DFT results

crystal & space group & case & theory & remark & result \\
\hline
bare Ir(111) & - & As atom (bonded to 3 H, and to Ir of the surface) of intact adsorbed AsH3, coverage 0.98 per nm² & r2SCAN ΔSCF on r2SCAN+rVV10 geometries & its lab check passed, but had no case like this; its calibration, in a metal, may not carry over; at best metastable, as a reacted form is lower & Fermi-referenced As 3d5/2 XPS binding energy calibrated to a single measured peak 42.62 eV \\
InNbS2 & P-6m2 & r2SCAN structure & r2SCAN + SOC & - & ballistic conductance per unit area across the (0001) plane 0.206 ×10¹⁵ S/m²; ballistic conductance per unit area across the (10-10) plane 0.313 ×10¹⁵ S/m²; ballistic conductance per unit area across the (11-20) plane 0.307 ×10¹⁵ S/m²; ballistic conductance per unit area across the (10-11) plane 0.314 ×10¹⁵ S/m² \\
free-standing (011) slab of polar orthorhombic (Pca21) HfO2 with 8 cation layers & - & P ∥ c, 3 H2O(ads) per face, 37 Å² cell & LDA on r2SCAN+rVV10 geometries & not checked against measurements & energy of the uncleaved crystal above the bulk monoclinic phase (space group P21/c) 48.6 meV per cation \\
Mo(110) (clean surface) & - & C atom (bonded to 3 H and Hf, and to 2 Mo of the surface) of intact adsorbed HfCp2Me2, adsorbate coverage of 0.89 per nm² & r2SCAN+rVV10 & partly dissociated, with a bond stretched by over 18%; at best metastable, as a reacted form is lower & shortest C–H bond 1.10 Å; longest C-H bond distance 1.14 Å; d_C-Hf 2.56 Å; distance from C to the nearest surface Mo atom 2.31 Å; d_max(C–Mo_surf) 2.50 Å; height z (z = 0 at the top heavy atom of the adsorbate-free surface) 2.0 Å \\
SiH3F(ads) on TaSi2(10-12) with Si termination & - & - & detailed balance with unit sticking on rev-vdW-DF2 & this method missed its lab check on binding energies; some starts fell apart, so it may be short-lived & log10 k_des(200 °C) in s⁻¹ 6.7; log10 k_des(300 °C) in s⁻¹ 8.5; log10 k_des(400 °C) in s⁻¹ 9.7 \\
reaction P2* → 2 P* on Ru/Si-terminated CsCl-type RuSi(110) & - & - & rev-vdW-DF2 & not checked against measurements & ΔE_rxn (species adsorbed separately) 0.05 eV \\
Si0.5Ge0.5(100)-(2×1), with one H on each dimer atom & - & etch step (*Ge)2(*GeH)SiH + HF(g) → (*Ge)(*GeH)SiHF + *GeH (HF breaking the Si-Ge back bond), at the Si that starts bonded to H at 1.49, Ge at 2.38, Ge at 2.39 and Ge at 2.45 Å, whose 2.39 Å bond breaks, 1.22 nm² cell & rev-vdW-DF2//r2SCAN+rVV10 & r2SCAN+rVV10 missed its lab check on barriers; one random arrangement of the alloy & activation energy Ea with respect to the adsorbed reactant state 1.48 eV; TS energy relative to isolated reactants 1.27 eV; Ea,rev 1.68 eV; Ea,overall (largest value of later-state energy minus earlier-state energy) 1.48 eV \\
neutral Ge atom interacting with a neutral Sb atom in vacuum & - & best candidate found for the electronic ground state & scalar-relativistic r2SCAN & - & energy spacing of the two most stable electronic configurations identified at an interatomic distance of 0.3 Å 0.93 eV; energy spacing of the two most stable electronic configurations identified at an interatomic distance of 0.5 Å 0.15 eV; energy spacing of the two most stable electronic configurations identified at an interatomic distance of 0.6 Å 0.12 eV; energy spacing of the two most stable electronic configurations identified at an interatomic distance of 0.7 Å 0.90 eV; energy spacing of the two most stable electronic configurations identified at an interatomic distance of 2 Å 0.82 eV; energy spacing of the two most stable electronic configurations identified at an interatomic distance of 2.2 Å 0.19 eV \\
neutral Cu atom interacting with a neutral Rh atom in vacuum & - & pair energy minus the sum of the isolated-atom energies, lowest state found & scalar-relativistic LDA & not checked against measurements & interaction energy at a separation of 1.3 Å 26.69 eV; interaction energy at a separation of 1.4 Å 15.23 eV; interaction energy at a separation of 1.5 Å 8.098 eV; interaction energy at a separation of 1.6 Å 3.642 eV; interaction energy at a separation of 1.8 Å -0.921 eV; interaction energy at a separation of 2 Å -2.622 eV \\
reaction of adsorbed cyclo[C(C)CHCHCHCH] with adsorbed O to adsorbed cyclo[C(C)CCHCHCH] and OH on Ru(0001) & - & - & optB88-vdW//rev-vdW-DF2 & not checked against measurements & ΔE_rxn (species adsorbed separately) 1.03 eV \\
substitutional O at a top-layer Al site of the Al-terminated NiAl(100) surface & - & O moves off-site on relaxation & rev-vdW-DF2 & this method missed its lab check on pure metals; the clean slab may be magnetic; metastable, as the impurity lies over 1 eV lower away from the site & O-for-Al substitutional energy with μ(O) = E(H2O, gas) − E(H2, gas) and μ(Al) = E(solid Al) per atom 1.02 eV \\
beryllium-doped GaAs (F-43m) with a dopant concentration of 3.4×10²⁰ atoms/cm³ (1.56% of the gallium replaced) & - & periodically repeated neutral dopants, lattice constants fixed at the undoped r2SCAN values, no SOC & TASK on r2SCAN geometries & not checked against measurements & hole Fermi energy Ev − EF of the undoped host at equal hole density in the rigid-band approximation 0.151 eV; N(EF) of the undoped host with rigid bands at the same hole concentration 3.5e+21 per eV per cm³ \\
CH3OH* → CH3* + OH* on the Si-terminated (10-11) surface of hexagonal MoSi2 & - & - & harmonic transition-state theory on RPBE//rev-vdW-DF2 & a structure isn't fully relaxed & log10 of the rate constant of the forward reaction in s⁻¹ at 200 °C 4.9; log10 of the rate constant of the forward reaction in s⁻¹ at 300 °C 6.6; log10 of the rate constant of the forward reaction in s⁻¹ at 400 °C 7.7; log10 of the backward rate constant in site⁻¹ s⁻¹ at 300 °C and unit coverages -8.0; log10 γ at 300 °C, γ = reaction probability per gas-surface collision -10.0 \\
Sc-substituted wurtzite GaN (29.2% cation-site substitution) & - & zero pressure, one Ga34Sc14N48 SQS & DFT (PBEsol) & the same calculation in r2SCAN+rVV10 missed its lab check & ε∞ (E ⊥ c) 6.19; ion-clamped dielectric constant parallel to c 6.39 \\
gaseous GaH2(NEt2) & - & - & PBE0-D3(BJ) & - & r(Ga-H) between the central atom and the ligand 1.547 Å; r(Ga-N) between the central atom and the ligand 1.811 Å; q(Ga) of the central atom, IAO 0.56 e; Bader charge of the central Ga atom 1.28 e \\
gaseous InH2(PH3) & - & name: dihydrido(phosphine)indium & ωB97M-V without VV10//ωB97X-D3(BJ) & not checked against measurements & orientationally averaged static electronic polarizability 12.7 Å³ \\